Calculations on rubidium lithium scandium bromide (RbLiScBr<sub>5</sub>) (space group C2/c) with r2SCAN+rVV10 yield a rubidium electric field gradient (V<sub>zz</sub>) of 3.96 ×10²¹ V/m², an EFG asymmetry parameter η at the Rb site of 0.66, a Rb NQCC (absolute value) of 12.8 MHz, a highest nuclear quadrupole resonance frequency of rubidium of 6.83 MHz, a lithium electric field gradient (V<sub>zz</sub>) of 0.033 ×10²¹ V/m² and an EFG asymmetry parameter η at the Li site of 0.73.
With r2SCAN, we obtain for antiperovskite La<sub>3</sub>InC a lanthanum electric field gradient (V<sub>zz</sub>) of -31.8 ×10²¹ V/m², an EFG asymmetry parameter η at the La site of 0.00, a La NQCC (absolute value) of 158 MHz, a highest nuclear quadrupole resonance frequency of lanthanum of 33.9 MHz, an indium electric field gradient (V<sub>zz</sub>) of 0.00 ×10²¹ V/m² and a carbon electric field gradient (V<sub>zz</sub>) of 0.00 ×10²¹ V/m².